First-principles data

Rb2Mn2C12O12·2H2O in P21/c / DFT-HSE06 / computed band-gap energy: 3.62 eV